Ru(CO)₅* → Ru(CO)₄* + CO* on Ru(0001) precovered with 10.1 H atoms/nm², slab area 1.59 × 10⁻¹⁴ cm² per cell; r2SCAN+rVV10//rev-vdW-DF2 (remark: the same calculation in rev-vdW-DF2 missed its lab check on clean surfaces' barriers; the search may have missed a lower arrangement of the layer); transition-state energy relative to the gas-phase reactant: -4.27 eV; coverage-induced shift of the transition-state energy from its clean-surface value, both relative to the gas phase: 0.96 eV
reaction Mo((CH3)3CN)2(N(CH3)2)2* → Mo((CH3)3CN)(N(CH3)2)2* + (CH3)3CN* on Mo(110) precovered with 24.0 B per nm², slab area 1.75 × 10⁻¹⁴ cm² per cell; r2SCAN+rVV10//rev-vdW-DF2 (remark: the same calculation in rev-vdW-DF2 missed its lab check on clean surfaces' barriers; the saddle has no imaginary mode on a rigid slab; the surface itself rearranges; the search may have missed a lower arrangement of the layer; DFT didn't follow the whole path); transition-state energy relative to the gas-phase reactant: -3.02 eV; coverage-induced shift of the transition-state energy from its clean-surface value, both relative to the gas phase: 1.79 eV
dissociation of adsorbed N₂H₄ into adsorbed NH₂NH and H on CH₂CHCH₂-precovered Rh(111) (3.0 CH₂CHCH₂ per nm²), slab area 1.01 × 10⁻¹⁴ cm² per cell; optB88-vdW//rev-vdW-DF2 (remark: the same calculation in rev-vdW-DF2 missed its lab check on clean surfaces' barriers; any barrier to entering the layer is left out); transition-state energy relative to the gas-phase reactant: -0.31 eV